[PET-OMat-S (machine-learned potential)] tetragonal WMoO6 (space group P4/mmm, no. 123): Hill shear modulus = 127.5 GPa, isotropic Young's modulus in the Voigt–Reuss–Hill (VRH) scheme = 317.1 GPa, elastic tensor component C11 = 561.9 GPa, elastic tensor component C12 = 29.43 GPa, elastic tensor component C13 = 28.07 GPa, elastic tensor component C33 = 561.5 GPa
[DFT (r2SCAN)] Fe2CoNi2 (space group I4mm) (remark: doubtful: it includes the strain energy of another functional's geometry): ΔH_f = -0.01 eV/atom
[DFT (r2SCAN)] orthorhombic SnGeSi6 (space group Amm2, no. 38), +1.6% strain applied along the [010] axis: computed band gap E_g = 0.23 eV
[r2SCAN+rVV10] rhombohedral GeSb2Se2Te2 (space group R3m, no. 160) (remark: doubtful: it includes the strain energy of another functional's geometry): ΔH_f = 0.01 eV/atom
[DFT (PBEsol)] cubic BaSrFeBiO6 (space group F-43m, no. 216) (remark: not the ground state): unit-cell edge length a = 8.179 Å, mass density = 7.111 g/cm³, mean distance to the closest neighbouring atom = 2.108 Å, shortest Sr–X distance (X in the first shell) = 2.897 Å, longest Sr bond length in the first coordination shell = 2.897 Å
[CHGNet 0.3.0 (machine-learned potential)] TaTiN2 (space group P4/mmm), +2.4% biaxial strain in the (001) plane: lowest optical-branch frequency at the BZ center (negative for an imaginary mode) = -134.3 1/cm
[PBE0] In5AlP2As4 (space group Pm), -0.8% biaxial strain in the (001) plane: computed direct gap E_g,dir = 1.525 eV
[PBE+D3(BJ)] trigonal ZrTiSe2S2 (space group P3m1, no. 156): V/N = 21.1 Å³ per atom
[rev-vdW-DF2] monoclinic W2Mo2Se3Te5 (space group Pm, no. 6): electronic density of states near the Fermi level (within about 0.4 eV) = 0.313 states/eV per atom
[LAK] orthorhombic Hf2CSi (space group Imm2, no. 44): electronic density of states near the Fermi level (within about 0.2 eV) = 0.670 states/eV per atom, avg. Fermi velocity v_F = 3.395 10⁵ m/s
[DFT (PBEsol)] orthorhombic MoPtNi (space group Imm2, no. 44), -2% strain applied along the [001] axis: computed band gap E_g = 0.00 eV
[hybrid DFT (HSE06)] BiSbSe3, 2D slab: computed direct gap E_g,dir = 1.540 eV